{"compound": "TiCs2F6", "space_group": "P-3m1", "method": "PET-MAD-S 1.6 (machine-learned potential)", "elastic stiffness coefficient c44 [GPa]": 14.09, "ν (Hill average)": 0.298, "v_L (polycrystal) [km s⁻¹]": 3.216, "speed of sound (shear waves, polycrystal) [km s⁻¹]": 1.726, "Debye temperature derived from elastic moduli [K]": 218.0}
{"compound": "cubic VC", "method": "r²SCAN", "elastic stiffness coefficient c44 [GPa]": 211.3, "ν (Hill average)": 0.213, "v_L (polycrystal) [km s⁻¹]": 10.35, "speed of sound (shear waves, polycrystal) [km s⁻¹]": 6.249, "Debye temperature derived from elastic moduli [K]": 991.6, "experiment": "Poisson's ratio 0.22 (cubic)"}
{"compound": "PbNbS2", "space_group": "P6_3/mmc", "method": "PBE", "elastic stiffness coefficient c44 [GPa]": 7.46, "ν (Hill average)": 0.335}
{"compound": "rutile GeO2", "space_group": "P42/mnm", "method": "PET-OMAD-S+D3(BJ) (machine-learned potential)", "elastic stiffness coefficient c44 [GPa]": 150.7, "ν (Hill average)": 0.271, "v_L (polycrystal) [km s⁻¹]": 8.067, "speed of sound (shear waves, polycrystal) [km s⁻¹]": 4.522, "Debye temperature derived from elastic moduli [K]": 712.6, "experiment": "C44 161.5 GPa (rutile structure, 298 K), Poisson's ratio 0.256 (rutile, 293 K, Hill average of single-crystal elastic constants, ultrasonic pulse), longitudinal speed of sound 8.56 km/s (rutile, 298 K), transverse speed of sound 4.9 km/s (rutile, 298 K), Debye temperature 870 K (tetragonal)"}
{"compound": "Ba3Hf2Te7", "space_group": "I4/mmm", "method": "PET-MAD-S 1.6 (machine-learned potential)", "elastic stiffness coefficient c44 [GPa]": 9.61}
{"compound": "Ni3SeO6", "space_group": "R3", "method": "SevenNet-0 (machine-learned potential)", "remark": "not the ground state", "elastic stiffness coefficient c44 [GPa]": 66.93, "ν (Hill average)": 0.304, "v_L (polycrystal) [km s⁻¹]": 6.524, "speed of sound (shear waves, polycrystal) [km s⁻¹]": 3.461, "Debye temperature derived from elastic moduli [K]": 532.1}
{"compound": "ZrTaN2", "space_group": "P-6m2", "method": "PET-MAD-S 1.6 (machine-learned potential)", "elastic stiffness coefficient c44 [GPa]": 176.4}
{"compound": "Al2CS", "space_group": "R3m", "method": "PET-OMAD-S (machine-learned potential)", "elastic stiffness coefficient c44 [GPa]": 47.17}
{"compound": "AlIn2AsSb2", "space_group": "P3m1", "method": "PET-OMat-S (machine-learned potential)", "elastic stiffness coefficient c44 [GPa]": 19.17}
{"compound": "WHfN2", "space_group": "P-6m2", "method": "PET-OMAD-S (machine-learned potential)", "elastic stiffness coefficient c44 [GPa]": 151.5, "ν (Hill average)": 0.303, "v_L (polycrystal) [km s⁻¹]": 5.528, "speed of sound (shear waves, polycrystal) [km s⁻¹]": 2.940, "Debye temperature derived from elastic moduli [K]": 445.1}
{"compound": "MgCd2CoO4", "space_group": "P3m1", "method": "SevenNet-0 (machine-learned potential)", "remark": "not the ground state", "elastic stiffness coefficient c44 [GPa]": 18.27, "ν (Hill average)": 0.393, "v_L (polycrystal) [km s⁻¹]": 4.878, "speed of sound (shear waves, polycrystal) [km s⁻¹]": 2.047, "Debye temperature derived from elastic moduli [K]": 282.3}
{"compound": "Ag3Cl2Br", "space_group": "I4/mmm", "method": "PET-OMAD-S (machine-learned potential)", "elastic stiffness coefficient c44 [GPa]": 4.76, "ν (Hill average)": 0.425, "v_L (polycrystal) [km s⁻¹]": 3.240, "speed of sound (shear waves, polycrystal) [km s⁻¹]": 1.168, "Debye temperature derived from elastic moduli [K]": 142.9}